DFT results

1. WMn2Si (Fm-3m): BLYP mean density of states in a window of roughly ±0.2 eV centred on EF 0.417 states/eV per atom, Fermi-surface average of vF 2.285 10⁵ m/s
2. Ge₂SiTi₆ (#189): WC mean density of states in a window of roughly ±0.2 eV centred on EF 0.553 states/eV per atom